When B4 Fe3 Mn1 in No. 6 ((001) in-plane biaxial strain of -2%) is calculated with DFT-PBEsol, the lattice parameter a is 3.924 Å, the unit cell dimension b is 2.893 Å, the cell parameter along the c axis is 5.472 Å, the mass density is 7.103 g/cm³, the mean nearest-neighbour (NN) spacing is 1.938 Å and the shortest center-to-vertex distance in the Fe coordination polyhedron is 2.098 Å.